Q: What does HSE give for the (001) GdMoO₄Cl surface in C2/m, no. 12 (Cl termination above Gd, 2 O, O and Mo, from the bulk band edges)?
A: The ionization energy is 9.34 eV.

Task: estimate the r2SCAN with HSE06 band edges result for interstitial H in Mg4P6N12S in I-43m (in the growth that favours it most).
Answer: formation energy with Fermi level in mid gap 2.02 eV

Q: What does HSE give for Au on Si's site next to N on Si's site in diamond cubic Si in Fd-3m?
A: The net spin moment (charge +1) is 1 μB and the net spin moment (charge -1) is 1 μB.

Task: estimate the r²SCAN result for eta-TiNi3 in P63/mmc.
Answer: formation energy -0.47 eV/atom
In the lab, it shows a formation enthalpy of -140 kJ/mol (D024).

Task: estimate the r²SCAN result for a statistically disordered mixed crystal of Cu₂ZnSn₀.₁₂₅Ge₀.₈₇₅S₄ in I4̄, no. 82.
Answer: formation energy -0.57 eV/atom

Task: estimate the r²SCAN result for the (010) La₂MoN₄ surface in P2₁/c, no. 14 (N termination above La and LaN₂, from the bulk band edges).
Answer: electron affinity 1.39 eV

Task: estimate the r2SCAN with HSE06 band edges result for a Cl-for-S substitution in TbSF in P4/nmm, no. 129 (defect formation energy minimized over growth conditions) (remark: Its formation energy is below zero at every Fermi level, so either the crystal takes up this defect in bulk, or a competing phase that would limit it isn't listed).
Answer: formation energy with Fermi level at valence band top (charge +1) -2.30 eV and formation energy with Fermi level at valence band top (charge 0) -0.14 eV

Q: What does r²SCAN give for the (111) Zr₂Ga₃ surface in Fdd2, no. 43 (2 Ga termination above Zr)?
A: The work function is 4.46 eV.